When n-type carriers in orthorhombic GeSbS (Pnna) is calculated with r2SCAN with spin–orbit coupling, the absolute Seebeck coefficient S(T = 300 K) at doping level N = 1e+18 cm⁻³ is -533 μV/K, the absolute Seebeck coefficient S(T = 300 K) at doping level N = 1e+19 cm⁻³ is -338 μV/K, the absolute Seebeck coefficient S(T = 300 K) at doping level N = 1e+20 cm⁻³ is -164 μV/K and the absolute Seebeck coefficient S(T = 300 K) at doping level N = 1e+21 cm⁻³ is -52 μV/K.
We ran HSE06 with spin–orbit coupling on hole transport in tetragonal NbO2 (I41/a) and found that its absolute Seebeck coefficient S(T = 300 K) at doping level N = 1e+18 cm⁻³ is 740 μV/K, its absolute Seebeck coefficient S(T = 300 K) at doping level N = 1e+19 cm⁻³ is 542 μV/K, its absolute Seebeck coefficient S(T = 300 K) at doping level N = 1e+20 cm⁻³ is 343 μV/K and its absolute Seebeck coefficient S(T = 300 K) at doping level N = 1e+21 cm⁻³ is 142 μV/K.